| Compound | Space group | Case | Theory | E_vac − EF [eV] |
|---|---|---|---|---|
| IrY2Si2 | C2/m | (010) surface plane, 6.3-Å-thick slab | DFT-HSE06 | 3.8 |